DFT results

TASK gives N replacing O, plus added F, near the interface of an amorphous Al2O3 layer on amorphous InGaZnO4 (at a depth of 0.2 Å in amorphous InGaZnO4 from interface 1) (remark: one site in one model; shallow levels aren't counted; includes a wider rearrangement of the stack; its depth differs with its charge) a stable charge with the Fermi level at the VBM of amorphous InGaZnO4 of 4 e and a stable charge with the Fermi level at the CBM of amorphous InGaZnO4 of -2 e.
harmonic transition-state theory on r2SCAN+rVV10//rev-vdW-DF2 predicts that Ta(NH2)Br3* decomposition to TaBr3* and NH2* over the N-terminated (10-11) facet of epsilon-TaN (remark: the same calculation in rev-vdW-DF2 missed its lab check on barriers; an earlier saddle may be higher; further bonds break past the saddle) has a log10 of the forward rate constant in s⁻¹ (200 °C) of 5.8, a log10 of the forward rate constant in s⁻¹ (300 °C) of 7.1, a log10 of the forward rate constant in s⁻¹ (400 °C) of 8.0 and a log10 of the backward rate constant in s⁻¹ (300 °C, per site at unit coverages) of 2.3.
r2SCAN+rVV10 gives polar orthorhombic ZrO2 whose cation sites are 3.12% Al and 3.12% Sc, with 1.56% of the O sites vacant to compensate (zero external stress, one Zr30AlScO63 SQS supercell, one domain, index 1 for the long axis and 3 for the polar axis, pointing along P relative to fluorite) (remark: not checked against measurements) a piezoelectric constant e33 of -1.66 C/m², a piezoelectric constant e31 of -1.73 C/m², a piezoelectric constant e32 of -1.86 C/m², a piezoelectric constant e15 of -0.34 C/m² and a piezoelectric constant e24 of 0.76 C/m².
r2SCAN with a full core hole predicts that an O atom (neighbours Ga at 1.80 Å (which has 4 O), Zn at 1.96 Å (4 O), Zn at 2.00 Å (4 O)) in amorphous In-Ga-Zn oxide (In:Ga:Zn = 1:3:2) (defect-free, quenched sample 4, 1 eV broadening, energy scale calibrated to ZnO's measured peak) (remark: not checked against measurements; a learned potential made the glass) has a peak cross-section of the O K-edge absorption (1st of 4 peaks) of 1.14 Mb, a peak cross-section of the O K-edge absorption (2nd of 4 peaks) of 0.45 Mb, a peak cross-section of the O K-edge absorption (3rd of 4 peaks) of 0.52 Mb and a peak cross-section of the O K-edge absorption (4th of 4 peaks) of 0.37 Mb.
B2GP-PLYP-D3(BJ)//ωB97X-D3(BJ) predicts that the electron-induced cleavage of a free MoCl5(OH) molecule into neutral MoCl5, the OH⁺ fragment ion and 2 outgoing electrons (remark: not checked against measurements) has a thermochemical threshold energy at 0 K of 15.11 eV.
rev-vdW-DF2//r2SCAN+rVV10 predicts that the reaction CoCp(CO)2 → C7H4CoO2* + H* (by C-H scission; CoCp(CO)2 = dicarbonyl(cyclopentadienyl)cobalt) at a full inhibitor layer of butanethiol (bound by BuSH → C4H9S* + ½ H2; 5.7 per nm²) on bare ruthenium(0001) (1.57 nm² supercell) (remark: not checked against measurements; the inhibitors move aside, over an unknown barrier) has a reaction energy (from the separated reactants to the adsorbed products) of 2.25 eV.
DFT-r2SCAN predicts that an O atom (bonded to 1 In and 2 Zn at 1.89 to 2.03 Å) in InGaZnO4 (amorphous, low density, 4.75 g/cm³) (defect-free, melt-quenched sample 7) (remark: such values missed their lab check; a learned potential made the glass) has a quadrupole coupling C_Q of ¹⁷O of 5.52 MHz and a field-gradient asymmetry η of 0.41.
r2SCAN+rVV10 predicts that Ag5 cluster adsorbed on clean TiN(100) (unreacted with the surface) (remark: this method missed its lab check; a larger cell may hold a lower, longer shape) has an energy of the heaped or upright form less the flat-lying form of 0.10 eV.
DFT-HSE06 gives a vacancy of Se beside a vacancy of Se across the layer in free-standing monolayer SnSe (puckered) (remark: such sites, shapes and spins missed their lab check) a net spin moment (charge +2) of 0.0 μB, a net spin moment (charge +1) of 1 μB, a net spin moment (charge 0) of 0.0 μB, a net spin moment (charge -1) of 1 μB and a net spin moment (charge -2) of 0.0 μB.
RPBE//rev-vdW-DF2 predicts that C6H6(ads) on tetragonal MoSi2(112), Si termination (surface cell area 1.65 nm²) (remark: not checked against measurements) has a mean adsorption energy per adsorbate (negative if bound) (0.6 per nm²) of 0.29 eV, a mean adsorption energy per adsorbate (negative if bound) (1.2 per nm²) of 0.34 eV and a mean adsorption energy per adsorbate (negative if bound) (1.8 per nm²) of 0.54 eV.
PBEsol ΔSCF on r2SCAN+rVV10 geometries predicts that a Cl atom (bonded to Ga) of intact adsorbed GaCl3 on Si(100)-p(2×2) (clean, buckled dimers) (coverage 0.85 × 10¹⁴ cm⁻²) (remark: its lab check passed, but had no case like this; partly dissociated, with a bond stretched by over 18%; at best metastable, as a reacted form is lower) has a core-level Cl 2p3/2 binding energy (from the vacuum level of the adsorbate-free surface, calibrated to one measured line) of 204.00 eV.
a collision-limit estimate on r2SCAN-D4//PBE0-D3(BJ) predicts that the gas-phase reaction Co(CO)2(NO)(N2) → Co(CO)2(NO) + N2 (remark: not checked against measurements; the functionals disagree widely; the program warned about an electronic state) has a log10 of an upper bound on the high-pressure rate constant in s⁻¹ (200 °C) of 7.7, a log10 of an upper bound on the high-pressure rate constant in s⁻¹ (300 °C) of 9.4 and a log10 of an upper bound on the high-pressure rate constant in s⁻¹ (400 °C) of 10.5.
DFT-HSE06 predicts that oxygen incorporated on the fluorine sublattice in cubic CaF2 (Fm-3m) (chemical potentials referenced to the elemental phases) (remark: not checked against measurements) has a formation energy with Fermi level in mid gap of 3.85 eV, a most stable charge with Fermi level in mid gap of -1 e, a formation energy with Fermi level at valence band top (charge +2) of 1.35 eV, a formation energy with Fermi level at valence band top (charge +1) of 2.23 eV, a formation energy with Fermi level at valence band top (charge 0) of 4.39 eV and a formation energy with Fermi level at valence band top (charge -1) of 8.58 eV.
HSE06 on r2SCAN geometries gives a Ga atom (bonded to 4 O; 2.61 Å from the defect) at interstitial H (charge +1; as a hydroxyl; nearest metals Ga at 2.4 Å, In at 2.4 Å, Zn at 2.5 Å, Ga at 2.6 Å and Ga at 2.9 Å) in amorphous 2:3:1 indium-gallium-zinc oxide (remark: such values missed their lab check; a learned potential made the glass; the sign means little, as η is near 1) a quadrupole coupling C_Q of ⁷¹Ga of 14.9 MHz.
scalar-relativistic r2SCAN predicts that an isolated neutral Mn–I atom pair (spin-polarized (unrestricted), lowest state found) has a net number of unpaired spins (2.2 Å apart) of 6.
DFT-HSE06 gives the boron–copper complex (B_{Si}–Cu_{i}) in alpha-quartz SiO2 (charge +1, spin 1/2, about C1 symmetry, nucleus: Si with 4 O at 1.60 to 1.66 Å, 3.4 Å from the atom with the most spin) (remark: the isotropic part lacks core polarization) an isotropic ²⁹Si hyperfine coupling a of -5.54 MHz and an axial ²⁹Si hyperfine coupling b (A∥ = a + 2b) of -0.94 MHz.